Computed values

With r2SCAN+U, we obtain for CaCo₂O₄ in Pnma, orthorhombic a G of 134 GPa, an E-modulus of 332 GPa, a Poisson's ratio ν of 0.24, a D_calc of 5.64 g/cm3, a hydrostatic bulk modulus of 215 GPa and an elastic anisotropy (universal index) of 0.12.